* tetragonal Zn$_4$La$_5$Ge (P4/mmm): r²SCAN number of electrons in occupied 4s states per Ge atom 1.3, Ge 4s-band center vs. E$_F$ (occupied states) -7.93 eV, number of electrons in occupied 4p states per Ge atom 2.8, Ge 4p-band center vs. E$_F$ (occupied states) -1.67 eV
* hexagonal Co$_{12}$Ca$_2$Si$_7$ (P$\bar{6}$): r²SCAN number of electrons in occupied 3d states per Co atom 8.0, Co 3d-band center vs. E$_F$ (occupied states) -1.96 eV, number of electrons in occupied 3p states per Si atom 3.1, Si 3p-band center vs. E$_F$ (occupied states) -3.91 eV
* monoclinic AuPd$_6$Hf$_2$ (C2/m): r²SCAN number of electrons in occupied 5d states per Hf atom 2.8, Hf 5d-band center vs. E$_F$ (occupied states) -3.15 eV, number of electrons in occupied 4d states per Pd atom 9.3, Pd 4d-band center vs. E$_F$ (occupied states) -3.15 eV, number of electrons in occupied 5d states per Au atom 9.6, Au 5d-band center vs. E$_F$ (occupied states) -5.24 eV
* monoclinic Ni$_4$Ti$_2$ZrAs$_4$ (Pm): r²SCAN number of electrons in occupied 4d states per Zr atom 3.2, Zr 4d-band center vs. E$_F$ (occupied states) -3.09 eV, number of electrons in occupied 3d states per Ti atom 3.0, Ti 3d-band center vs. E$_F$ (occupied states) -2.36 eV, number of electrons in occupied 3d states per Ni atom 8.9, Ni 3d-band center vs. E$_F$ (occupied states) -2.33 eV